Formula & Symmetry & System & Functional & Surface energy γ [J/m²] \\
\hline
Hf$_{2}$Zr$_{2}$C$_{3}$ & C2/m, No. 12 & (001) face, Zr-terminated, with C beneath & r²SCAN & 2.1 \\